Calculated properties

| Crystal | Symmetry | Functional | Result |
|---|---|---|---|
| Mn2NiSi | I-4m2 | r²SCAN | interband ε_2 at 3 eV 18; interband ε_2 at 5 eV 9.5 |
| ordered Mg0.5Zn0.5 | Pnma | r²SCAN | interband ε_2 at 0.5 eV 56; interband ε_2 at 0.75 eV 47; interband ε_2 at 1 eV 47; interband ε_2 at 1.25 eV 44; interband ε_2 at 1.5 eV 41; interband ε_2 at 2 eV 34 |
| AlCu4La2Zn3 | P-4m2 | r²SCAN | interband ε_2 at 0.5 eV 97; interband ε_2 at 0.75 eV 65; interband ε_2 at 1 eV 49; interband ε_2 at 1.25 eV 37; interband ε_2 at 1.5 eV 23; interband ε_2 at 2 eV 13 |
| YIr5Si2 | Immm | r²SCAN | interband ε_2 at 3 eV 14; interband ε_2 at 5 eV 8.1 |